First-principles data

DFT (r2SCAN) gives Zr3Ru2Ga4 (C2/m) an elastic modulus c46 of 11.0 GPa.

r²SCAN+U predicts that β-NiB4O7 has a VB1–VB2 splitting in the spin channel of the VBM of 0.05 eV.

DFT (r2SCAN) gives Ti2CrIr2AgAl2 (P-4m2, tetragonal) a free-carrier plasma energy without interband screening of 2.85 eV, an unscreened plasma energy (minimum over polarisation directions) of 2.76 eV, a lowest volume plasmon energy E_p of 16.64 eV, a total solar absorptance of an opaque surface of 49 %, a daylight transmittance of a 10 nm film of 20 % and a width of the hyperbolic region of 0.00 eV.

DFT (r2SCAN) predicts that Mg5AgGa6 (Immm) has an interband part of Im ε(ω) at a photon energy of 0.5 eV of 79, an interband part of Im ε(ω) at a photon energy of 0.75 eV of 33, an interband part of Im ε(ω) at a photon energy of 1 eV of 29, an interband part of Im ε(ω) at a photon energy of 1.25 eV of 30, an interband part of Im ε(ω) at a photon energy of 1.5 eV of 17 and an interband part of Im ε(ω) at a photon energy of 2 eV of 17.